Computed values

Ga4TeSe2S in P3m1
functional: PBE+D3(BJ)
m_h* (harmonic average over directions): 0.271 m_e
arithmetic mean of the Voigt and Reuss shear moduli: 18.76 GPa
VRH-averaged elastic modulus E: 46.68 GPa
elastic modulus C11: 88.62 GPa
elastic modulus C12: 22.21 GPa

CdMnCl4, sheet
functional: PBE+U
remark: doubtful
m_h* (harmonic average over directions): 1.108 m_e